DFT results

We ran r2SCAN meta-GGA on the H interstitial adjacent to a substitutional Pd dopant in Si (charge 0, C1 symmetry, atom: the defect's H, with 1 Pd and 1 Si as neighbours) and found that its largest wavenumber from the one-atom partial Hessian (rest of the lattice frozen) is 1658 cm^-1, its middle principal Einstein frequency of the atom with the rest of the lattice held fixed is 996 cm^-1 and its lowest vibrational wavenumber from the single-atom partial Hessian (all other atoms frozen) is 354 cm^-1. When the O interstitial adjacent to Ti incorporated on the Si sublattice in 4H-SiC (P63mc) (4H polytype, charge -2, Cs symmetry, atom: the defect's O, with 3 Si and 1 Ti as neighbours) is calculated with r2SCAN meta-GGA, the largest wavenumber from the one-atom partial Hessian (rest of the lattice frozen) is 679 cm^-1, the middle principal Einstein frequency of the atom with the rest of the lattice held fixed is 608 cm^-1 and the lowest vibrational wavenumber from the single-atom partial Hessian (all other atoms frozen) is 576 cm^-1. When Mg on Hf's site next to N on O's site in monoclinic HfO2 (P21/c) (charge 0, at a 3-fold site of O, C1 symmetry, atom: the defect's N, with 1 O, 2 Hf and 1 Mg as neighbours) is calculated with r2SCAN meta-GGA, the largest wavenumber from the one-atom partial Hessian (rest of the lattice frozen) is 792 cm^-1, the middle principal Einstein frequency of the atom with the rest of the lattice held fixed is 582 cm^-1 and the lowest vibrational wavenumber from the single-atom partial Hessian (all other atoms frozen) is 391 cm^-1. When Ge on Si's site next to O on N's site in beta-Si3N4 (P63/m) (charge -1, Cs symmetry, atom: the defect's O, with 2 Si as neighbours) is calculated with RPBE at r2SCAN's lattice, the largest wavenumber from the one-atom partial Hessian (rest of the lattice frozen) is 872 cm^-1. We ran r2SCAN meta-GGA on a N antisite on the O site adjacent to a N antisite on the O site in orthorhombic Si2N2O (Cmc21) (charge +2, C1 but nearly Cs symmetry, atom: one of the defect's two N, with 1 N and 2 Si as neighbours) and found that its largest wavenumber from the one-atom partial Hessian (rest of the lattice frozen) is 1027 cm^-1, its middle principal Einstein frequency of the atom with the rest of the lattice held fixed is 697 cm^-1 and its lowest vibrational wavenumber from the single-atom partial Hessian (all other atoms frozen) is 476 cm^-1. When Cl incorporated on the O sublattice adjacent to C incorporated on the O sublattice in monoclinic ZrO2 (P21/c) (charge +3, at a 3-fold site of O, C1 symmetry, atom: the defect's C, with 2 O and 5 Zr as neighbours) is calculated with r2SCAN meta-GGA, the largest wavenumber from the one-atom partial Hessian (rest of the lattice frozen) is 756 cm^-1, the middle principal Einstein frequency of the atom with the rest of the lattice held fixed is 578 cm^-1 and the lowest vibrational wavenumber from the single-atom partial Hessian (all other atoms frozen) is 556 cm^-1. We ran r2SCAN meta-GGA on the H interstitial adjacent to Al incorporated on the Ga sublattice in GaN (charge +1, Cs symmetry, atom: the defect's H, with 1 N and 1 Ga as neighbours) and found that its largest wavenumber from the one-atom partial Hessian (rest of the lattice frozen) is 3449 cm^-1, its middle principal Einstein frequency of the atom with the rest of the lattice held fixed is 574 cm^-1 and its lowest vibrational wavenumber from the single-atom partial Hessian (all other atoms frozen) is 541 cm^-1. When the N interstitial in ZnO (charge +1, Cs symmetry, atom: the defect's N, with 1 O and 2 Zn as neighbours) is calculated with r2SCAN meta-GGA, the largest wavenumber from the one-atom partial Hessian (rest of the lattice frozen) is 1048 cm^-1, the middle principal Einstein frequency of the atom with the rest of the lattice held fixed is 440 cm^-1 and the lowest vibrational wavenumber from the single-atom partial Hessian (all other atoms frozen) is 191 cm^-1. When the H interstitial adjacent to a substitutional Al dopant in cubic diamond (C) (charge 0, Cs symmetry, atom: the defect's H, with 1 C and 1 Al as neighbours) is calculated with r2SCAN meta-GGA, the largest wavenumber from the one-atom partial Hessian (rest of the lattice frozen) is 2781 cm^-1, the middle principal Einstein frequency of the atom with the rest of the lattice held fixed is 2094 cm^-1 and the lowest vibrational wavenumber from the single-atom partial Hessian (all other atoms frozen) is 975 cm^-1. When Al on In's site next to interstitial H in bixbyite In2O3 (Ia-3) (charge +1, C1 symmetry, atom: the defect's H, with 1 O as neighbours) is calculated with r2SCAN meta-GGA, the largest wavenumber from the one-atom partial Hessian (rest of the lattice frozen) is 3323 cm^-1, the middle principal Einstein frequency of the atom with the rest of the lattice held fixed is 971 cm^-1 and the lowest vibrational wavenumber from the single-atom partial Hessian (all other atoms frozen) is 808 cm^-1. When the H interstitial in CuAu-type InGaAs2 (In and Ga in alternate (001) planes (the real alloy is mostly random), charge +1, Cs symmetry, atom: the defect's H, with 1 As as neighbours) is calculated with r2SCAN meta-GGA, the largest wavenumber from the one-atom partial Hessian (rest of the lattice frozen) is 1997 cm^-1, the middle principal Einstein frequency of the atom with the rest of the lattice held fixed is 455 cm^-1 and the lowest vibrational wavenumber from the single-atom partial Hessian (all other atoms frozen) is 399 cm^-1. When the H interstitial adjacent to C incorporated on the O sublattice in low quartz (SiO2) (charge -1, C1 symmetry, atom: the defect's C, with 1 H and 2 Si as neighbours) is calculated with r2SCAN meta-GGA, the largest wavenumber from the one-atom partial Hessian (rest of the lattice frozen) is 1089 cm^-1, the middle principal Einstein frequency of the atom with the rest of the lattice held fixed is 1031 cm^-1 and the lowest vibrational wavenumber from the single-atom partial Hessian (all other atoms frozen) is 374 cm^-1. When a N interstitial adjacent to the H interstitial in AlN (charge 0, C1 symmetry, atom: the defect's N, with 1 H, 1 N and 2 Al as neighbours) is calculated with r2SCAN meta-GGA, the largest wavenumber from the one-atom partial Hessian (rest of the lattice frozen) is 955 cm^-1, the middle principal Einstein frequency of the atom with the rest of the lattice held fixed is 912 cm^-1 and the lowest vibrational wavenumber from the single-atom partial Hessian (all other atoms frozen) is 621 cm^-1. We ran HSE06 at r2SCAN's lattice on an O monovacancy adjacent to F incorporated on the O sublattice in zircon-type HfSiO4 (charge -2, Cs symmetry, atom: the defect's F, with 2 Hf, 1 O and 1 Si as neighbours) and found that its largest wavenumber from the one-atom partial Hessian (rest of the lattice frozen) is 429 cm^-1. When N on O's site next to N on O's site in HfZrO4 (Pc) (polar orthorhombic phase, Hf and Zr in alternate (001) planes, charge +4, at a 4-fold site of O, C1 symmetry, atom: one of the defect's two N, with 1 N, 2 Hf and 1 Zr as neighbours) is calculated with r2SCAN meta-GGA, the largest wavenumber from the one-atom partial Hessian (rest of the lattice frozen) is 1584 cm^-1, the middle principal Einstein frequency of the atom with the rest of the lattice held fixed is 402 cm^-1 and the lowest vibrational wavenumber from the single-atom partial Hessian (all other atoms frozen) is 247 cm^-1. When the H interstitial adjacent to C incorporated on the N sublattice in h-BN (at the measured lattice, charge 0, C3v symmetry, atom: the defect's H, with 1 C as neighbours) is calculated with r2SCAN meta-GGA, the largest wavenumber from the one-atom partial Hessian (rest of the lattice frozen) is 2871 cm^-1, the middle principal Einstein frequency of the atom with the rest of the lattice held fixed is 742 cm^-1 and the lowest vibrational wavenumber from the single-atom partial Hessian (all other atoms frozen) is 739 cm^-1. When Mg on Al's site next to interstitial H in alpha-Al2O3 (R-3c) (charge 0, C1 symmetry, atom: the defect's H, with 1 O and 1 Mg as neighbours) is calculated with r2SCAN meta-GGA, the largest wavenumber from the one-atom partial Hessian (rest of the lattice frozen) is 2994 cm^-1, the middle principal Einstein frequency of the atom with the rest of the lattice held fixed is 1338 cm^-1 and the lowest vibrational wavenumber from the single-atom partial Hessian (all other atoms frozen) is 971 cm^-1.